leiteite (ZnAs$_{2}$O$_{4}$), scheme: MBD-FI, parts: layers | HSE06 without dispersion (on r2SCAN+rVV10's structures) | exfoliation energy (HSE06, no vdW correction) -1.4 meV Å⁻²
Pb$_{3}$(BO$_{3}$)$_{2}$ [C2/m, no. 12], scheme: MBD-FI, parts: layers | the tool for HSE06 with many-body dispersion | exfoliation energy (HSE06, no vdW correction) 1.8 meV Å⁻²
Bi$_{2}$OSe$_{2}$ [P4/nmm, no. 129], scheme: MBD-FI, parts: layers | HSE06 without dispersion (on r2SCAN+rVV10's structures) | exfoliation energy (HSE06, no vdW correction) 9.9 meV Å⁻²
CoMnO$_{4}$ [Pmc2$_{1}$, no. 26], scheme: MBD-FI, parts: layers | HSE06 without dispersion (on r2SCAN+U+rVV10's structures) | exfoliation energy (HSE06, no vdW correction) -6.1 meV Å⁻²
Cu$_{2}$TcCl$_{6}$ [R$\bar{3}$, no. 148], scheme: MBD-FI, parts: layers | HSE06 without dispersion (on r2SCAN+rVV10's structures) | exfoliation energy (HSE06, no vdW correction) -2.5 meV Å⁻²
Na2Sn(OH)6 [R-3], scheme: MBD-FI, parts: layers | HSE06 without dispersion (on r2SCAN+rVV10's structures) | exfoliation energy (HSE06, no vdW correction) 9.6 meV Å⁻²
tetradymite (Bi2Te2S) [R-3m], scheme: MBD-FI, parts: layers | HSE06 without dispersion (on r2SCAN+rVV10's structures) | exfoliation energy (HSE06, no vdW correction) 0.7 meV Å⁻²
V$_{3}$O$_{7}$(OH) [P2$_{1}$/m, no. 11], scheme: MBD-FI, parts: layers | HSE06 without dispersion (on r2SCAN+rVV10's structures) | exfoliation energy (HSE06, no vdW correction) -2.2 meV Å⁻²